Calculated properties

Calculations on a surface Mo atom (bonded to H and 10 Mo, and to Si of the adsorbate; level with the adsorbate-free surface's top heavy atom; one of 2 alike) beside reacted SiH3Cl (split into SiH2 (on Mo), H (on Mo) and Cl (on Mo)) on adsorbate-free Mo(110) (θ = 0.89 nm⁻²) with RPBE ΔSCF on r2SCAN+rVV10 geometries (remark: its lab check passed, but had no case like this; other products may be lower) yield a binding energy of the Mo 3d5/2 photoemission line (zero at the Fermi level, calibrated using one measured line) of 227.62 eV and a Mo 3d5/2 CLS relative to the substrate component of -0.28 eV.